First-principles data

At the r²SCAN+rVV10 level, diamond(111), with one H on each top C atom, after replacing 13.7 H per nm² by F (0.88 nm² cell) (remark: from a provisional projection) shows a ⟨ICOHP⟩ of F–C bonds, added F bound to 1 C of -11.98 eV and a ⟨ICOBI⟩(F–C), added F, CN_C = 1 of 0.88.